Simulation summary

HISS gives Al6 Ti2 Y1 (P6/mmm) an average volume per atom of 17 Å^3/atom.